Relaxed structures from a DFT study of the aqueous cleavage of the Si-O bond of Si(OH)2-O in the ring Si(OH)2O(SiH2O) (a cluster model of strained SiO2) by two HF; 3 further explicit waters, its parts already together

They can include metastable forms and fragments. Learned potentials proposed many of the starting structures.

The reactants' complex (2 F, 12 H, 7 O and 2 Si atoms, singlet), relaxed in B3LYP-D4 in a continuum of water:
23
pbc="F F F"
O -1.092 -1.101 -1.617
Si -1.629 0.128 -0.724
O -2.086 -0.278 0.766
O -0.583 1.47 -0.751
Si -1.737 2.408 -1.559
O -2.757 1.06 -1.518
F -0.375 -2 1.841
F 0.467 -2.705 -0.164
O 2.527 -1.053 -0.799
O 1.11 0.122 2.631
O 1.768 1.08 0.367
H -0.548 -1.805 -1.186
H -1.561 -0.956 1.261
H -1.327 2.784 -2.92
H -2.233 3.535 -0.754
H 0.072 -2.393 0.859
H 1.818 -1.711 -0.608
H 2.549 -0.969 -1.765
H 0.563 -0.671 2.422
H 0.529 0.713 3.137
H 1.502 0.74 1.311
H 2.105 0.242 -0.145
H 0.917 1.361 -0.084

The products' complex (2 F, 12 H, 7 O and 2 Si atoms, singlet), relaxed in B3LYP-D4 in a continuum of water:
23
pbc="F F F"
O 0.25 1.726 0.758
Si -0.781 1.785 -0.494
O -2.187 1.037 -0.199
O -0.042 1.271 -1.84
Si 0.684 -0.014 -2.571
O 1.287 -1.036 -1.424
F -1.872 -1.243 1.188
F -1.171 3.313 -0.793
O -0.578 0.484 2.927
O 2.647 0.321 0.398
O -0.263 -2.589 0.102
H -0.693 -3.255 -0.459
H -2.168 0.173 0.274
H 1.758 0.532 -3.424
H -0.311 -0.787 -3.337
H 1.893 -0.625 -0.736
H 2.875 -0.172 1.202
H -1.207 0.968 3.484
H -1.105 -0.218 2.493
H -0.07 1.338 1.629
H 1.886 0.891 0.65
H 0.308 -2.035 -0.505
H -1.14 -1.867 0.678

An intermediate (2 F, 12 H, 7 O and 2 Si atoms, singlet), relaxed in B3LYP-D4 in a continuum of water:
23
pbc="F F F"
O -1.582 0.313 1.482
Si -0.118 1.118 1.496
O 0.27 2.053 0.142
O 1.041 0.824 2.712
Si 1.777 -0.484 1.986
O 0.728 -0.322 0.718
F -0.741 2.457 2.31
F 1.587 1.621 -1.849
O 0.365 -0.372 -3.265
O -0.13 -1.753 -1.141
O -2.561 -1.44 -0.37
H -2.314 0.819 1.867
H -0.006 2.983 0.18
H 1.624 -1.741 2.747
H 3.192 -0.239 1.643
H -1.132 -1.723 -0.943
H 1.046 1.772 -1.013
H 0.86 0.379 -2.871
H 0.988 -0.803 -3.872
H 0.044 -1.257 -2.017
H 0.285 -1.171 -0.374
H -2.941 -2.213 0.076
H -2.283 -0.824 0.354

An intermediate (2 F, 12 H, 7 O and 2 Si atoms, singlet), relaxed in B3LYP-D4 in a continuum of water:
23
pbc="F F F"
O -0.082 0.804 0.042
Si -1.759 0.435 0.063
O -2.344 -0.347 1.393
O -2.659 0.691 -1.349
Si -2.304 -0.738 -2.133
O -1.367 -1.17 -0.837
F 0.175 -2.917 -0.287
F -2.081 1.938 0.687
O 1.113 2.42 1.479
O 3.169 0.694 1.587
O 1.876 -0.801 -0.431
H 0.644 0.138 -0.223
H -2.323 -1.314 1.34
H -1.551 -0.538 -3.387
H -3.485 -1.598 -2.342
H -0.518 -2.193 -0.527
H 3.24 0.202 2.42
H 1.382 3.23 1.015
H 1.944 1.88 1.6
H 0.363 1.57 0.642
H 2.805 0.052 0.939
H 1.486 -1.701 -0.377
H 2.274 -0.736 -1.314

The reactants' complex (2 F, 12 H, 7 O and 2 Si atoms, singlet), relaxed in B3LYP-D4 in a continuum of water:
23
pbc="F F F"
O -0.485 1.148 -0.483
Si 0.729 1.322 0.571
O 2.106 0.656 0.063
O 0.977 2.888 1.116
Si 0.484 2.475 2.679
O 0.239 0.901 2.122
F 1.855 -1.437 -1.591
F -2.004 -2.484 -0.449
O -2.704 -0.271 0.145
O -0.031 0.139 -2.841
O 0.597 -2.938 -0.269
H -1.931 0.326 -0.03
H 2.089 -0.102 -0.569
H -0.759 3.146 3.093
H 1.562 2.583 3.676
H 0.836 -2.831 0.667
H -0.314 0.818 -1.425
H -2.885 -0.202 1.096
H -2.312 -1.53 -0.173
H 0.364 0.754 -3.479
H 0.685 -0.487 -2.608
H -0.375 -2.747 -0.328
H 1.275 -2.127 -0.985
